[DFT-LDA] CO2 in Pbcn (remark: doubtful: it includes the strain energy of another functional's geometry): energy relative to the Pa-3 phase = 15.65 meV/atom
[optPBE-vdW] CTe2 in P42/mnm: theoretical smallest valence-to-conduction band gap at the same k-point = 1.552 eV